Within PBE0-D3(BJ)//ωB97X-D3(BJ), Nb((CH3)3CN)(N(CH3)2)3 + N2H4 → Nb((CH3)3CNH)(N(CH3)2)3(NH2NH) (addition, gas phase) (remark: not checked against measurements) is found to have an enthalpy of the singlet transition state relative to the separated reactants at 298 K of 63.2 kJ mol⁻¹.
Within PBE0-D3(BJ)//ωB97X-D3(BJ), the gas-phase silylation reaction SiH2I2 + SiH2Cl2 → SiHCl2SiHI2 + H2 (remark: not checked against measurements) is found to have an enthalpy of the singlet transition state relative to the separated reactants at 298 K of 231.4 kJ mol⁻¹.